Crystal & Symmetry & System & Theory & Electron affinity χ [eV] \\
\hline
MgTa2O6 & P42/mnm & (100) surface, ending in 3 O over MgTa2, from the bulk band edges & r2SCAN & 4.88 \\